DFT results

PBEsol gives PbSrZrSnO6 (F-43m) (remark: doubtful) a CBM effective mass of 0.38 m₀.